DFT (LDA) gives ε-Fe2N-type tungsten semicarbide a DOS near E<sub>F</sub> (about ±0.2 eV) of 0.549 states/eV per atom.
hybrid DFT (HSE06) predicts that cubic Ba<sub>2</sub>HfMnO<sub>6</sub> (Fm-3m, no. 225) (remark: not the ground state) has a theoretical E<sub>gap</sub> of 3.14 eV.
PET-OMat-S (machine-learned potential) gives tetragonal Ti<sub>5</sub>WZn<sub>2</sub> (I4/mmm, no. 139) a G<sub>Hill</sub> of 31.21 GPa, a Young's modulus (Voigt–Reuss–Hill average) of 85.95 GPa, a second-order elastic constant C<sub>11</sub> of 206.1 GPa, a second-order elastic constant C<sub>12</sub> of 49.00 GPa, a second-order elastic constant C<sub>13</sub> of 104.2 GPa and a second-order elastic constant C<sub>33</sub> of 127.1 GPa.
DFT-PBEsol gives HgZn2Te3 (P3m1) (+3.6% shear strain between [1-100] and [11-20]) a strain-induced change in total energy of 2.592 meV per atom and a τ of 0.765 GPa.
DFT (LDA) gives pyrite-type platinum pernitride ((001) in-plane biaxial strain of +2.4%, no out-of-plane cell relaxation) a theoretical lowest direct bandgap of 1.116 eV.
hybrid DFT (HSE06) gives tetragonal Ta<sub>4</sub>RuCo (I422, no. 97) a theoretical E<sub>gap</sub> of 0.00 eV.
r2SCAN+D3(BJ) predicts that Cs3Au2Cl (Immm) (remark: doubtful: it includes the strain energy of another functional's geometry) has an E<sub>f</sub> of -0.93 eV atom⁻¹.
HSE06+D3 predicts that monoclinic PS (C2/c, no. 15) (at 1 GPa) has a theoretical lowest direct bandgap of 2.926 eV.